1. Cd3ZnS2Se2 (Cmm2): r2SCAN calculated widest gap near the Fermi level 1.364 eV, calculated gap between filled and empty levels 1.364 eV
2. Al3Ga3P2As4 (#25), Si atom occupying a Ga lattice site (Si_Ga) (next to 3 As and 1 P), 1 out of 6: HSE06 calculated widest gap near the Fermi level 1.762 eV, calculated gap between filled and empty levels 0.000 eV
3. Ba8BO15 (#8): PBEsol (remark: doubtful: the moment doesn't fit the electron count, so bands are partly filled on this k-mesh) calculated widest gap near the Fermi level 1.792 eV, calculated gap between filled and empty levels 0.000 eV
4. molybdenum oxytrichloride (#5), neutral O vacancy (V_O), 30-atom host supercell: rVV10 calculated widest gap near the Fermi level 0.915 eV, calculated gap between filled and empty levels 0.150 eV